Computed values

At the MACE-MPA-0 (machine-learned potential) level, IrRh2Zn [#65] shows a bulk modulus of 246 GPa.
According to PET-MAD-S 1.6 (machine-learned potential), LaTeF [P63/mmc] has a bulk modulus of 69 GPa.